SiH₂I₂ coadsorbed with a pre-existing Cp adlayer (1.9 per nm²) on Ni/Si-terminated NiSi(111) (1.54 nm² of surface per periodic cell) was studied in rev-vdW-DF2 (remark: an adsorbed state may be short-lived), where its I-Si bond length of the adsorbed species equals 2.48 Å and its Si-H bond length of the adsorbed species equals 1.49 Å.